Simulation summary

monoclinic Na3YCl6 (P21/c) by PET-MAD corrected by r2SCAN+rVV10, by classical dynamics (remark: the mean slope of a curved Arrhenius plot) → activation energy for Na diffusion with 2% Na vacancies from MD with a DFT-corrected potential 0.49 eV
TiNa$_{2}$GeO$_{5}$ (P4/nmm, #129), element: Na, temperature: 600, vacancies: 2 by PET-MAD corrected by r2SCAN, by classical dynamics → activation energy for Na diffusion with 2% Na vacancies from MD with a DFT-corrected potential 0.40 eV